Calculated properties

Calculations on β-Li3N in P63/mmc with r²SCAN yield a magnetic moment of 0.00 μB/atom.
With r²SCAN, we obtain for Ba7CaAl12GeO24 in R3m a magnetic moment of 0.00 μB/atom.
Calculations on BaLa3Ac2Sb2Te4 in P4/mmm with r2SCAN+rVV10 yield a shear modulus of 28 GPa and a Young's modulus of 71 GPa.
With r²SCAN, we obtain for an Y2GeSi(210) slab in P21/m a surface energy of 1.09 J/m2.